DFT results

| Compound | Symmetry | System | Method | Remark | Result |
|---|---|---|---|---|---|
| bis(1-dimethylamino-2-propoxo)nickel adsorbed on α-cristobalite SiO2(101) with 4.9 single silanols per nm² | - | associative (non-dissociative) adsorption at 0.61 nm⁻² | r2SCAN+rVV10 | - | energy cost of deforming the surface to its adsorbed geometry 0.58 eV; energy cost of distorting the adsorbate from its free geometry to its adsorbed geometry 0.12 eV; adsorbate-slab interaction energy, excluding deformation energies -2.49 eV; nonlocal correlation contribution to the adsorption energy (dispersion) -0.60 eV |
| a-HfO2 with an OH site density of 6.7 sites/nm² | - | reaction C4H12NOSi* + H* → C4H13NOSi at a full inhibitor layer of bis(dimethylamino)dimethylsilane (bound by SiMe2(NMe2)2 + H* → SiC4H12N* + C2H7N; 1.7 per nm²), A = 1.19 nm² per cell | optB88-vdW//r2SCAN+rVV10 | r2SCAN+rVV10 missed its lab check on layers' densities and losses; one patch of a glass that a learned potential made | Ea 1.05 eV; reaction energy excluding product desorption 0.99 eV; ΔE_rxn to the separated products 2.71 eV; desorption energy E_des of the gas-phase product 1.72 eV |
| gas-phase reaction GaH2(NiPr2) → GaH3 + iPrN=CMe2 | - | - | PBE0-D3(BJ) | not checked against measurements | one-step enthalpic barrier at 298 K 126.7 kJ/mol; molar entropy of activation for one step at 298 K and 1 bar -5 J/(mol K) |
| single Ta atom on freestanding pristine monolayer 1T-PtSe2 | - | - | RPBE on r2SCAN+rVV10 geometries | not checked against measurements | penetration barrier through the sheet from the landing site 1.22 eV |
| HfO2:Yb (Pca2₁, 12.5% cation-site substitution, 3.12% of O sites vacant for charge balance) | - | no applied stress, one SQS realization with cell contents Hf28Yb4O62 | DFT-PBEsol | not checked against measurements | VRH bulk modulus 206 GPa; shear modulus G (VRH) 89 GPa |
| ScAl | #221 | Sc(i) defect | RPBE | the same calculation in r2SCAN missed its lab check on diffusion in compounds; its lowest form is Sc on Al's site plus Al interstitial; a lower path may exist | diffusion barrier 1.29 eV; sum of defect formation energy and migration barrier, stoichiometric crystal at 300 °C 4.67 eV; migration barrier relative to the lowest metastable state along the path 0.70 eV |
| ScAl7N8 | #8 | Co(i) defect, atomically ordered alloy | DFT-HSE06 | a lower state may be missing; this method missed its lab check on levels | FWHM at 300 K of the luminescence from electron capture by a centre of charge +2 0.64 eV |
| hafnon (hafnium silicate) | - | Va(O) defect, charge -1, spin 1/2, about Cs symmetry, nucleus: Si with 4 O at 1.59 to 1.64 Å, 3.16 Å from the atom with the most spin | PBEsol on HSE06 geometries | this charge is never the stable one; the isotropic part lacks core polarization | ²⁹Si a_iso -25.7 MHz; anisotropic ²⁹Si hyperfine constant b (A∥ = a + 2b) -1.88 MHz |
| a-InGaZnO4 | - | O atom (neighbours Ga at 1.83 Å (which has 4 O), Zn at 2.07 Å (4 O), In at 2.18 Å (5 O); H at 2.06 Å; 2.06 Å from the defect) at interstitial H (charge 0; as H on metal; nearest metals Zn at 2.0 Å, Ga at 2.5 Å, Zn at 2.6 Å, Ga at 2.8 Å and Ga at 3.2 Å) | HSE06 on r2SCAN geometries | a learned potential made the glass; the structure isn't a minimum in HSE06; this form is never the stable one in HSE06 | A_iso(¹⁷O) -91.0 MHz; principal value of A(¹⁷O) with the smallest magnitude -67.0 MHz; ¹⁷O HFC tensor principal value of intermediate magnitude -68.0 MHz; largest-magnitude principal component of the oxygen-17 hyperfine interaction -137 MHz |
| gaseous ZrCl(OH) | - | name: chloro(hydroxo)zirconium | r2SCAN-D4//ωB97X-D3(BJ) | not checked against measurements; a ground state's spin is unsure | adiabatic ionization potential 6.67 eV; electron affinity (vertical) 0.77 eV; EA_adiab 0.85 eV |
| free-standing (0001) film of 8 cation layers cut from layered hexagonal (P63/mmc) AlN | - | indices based on a 3.3 × 3.3 × 4.1 Å unit cell, bare surfaces | r2SCAN+rVV10 | not checked against measurements | average bond length d_avg of surface N coordinated to 4 metal atoms 1.95 Å; average Bader charge of 4-fold coordinated surface N -2.40 e |
| zinc-blende GeSi | - | Au(Ge) defect | DFT-HSE06 | - | zero-phonon line energy E_ZPL for capture of an electron by the defect with charge 0 0.61 eV |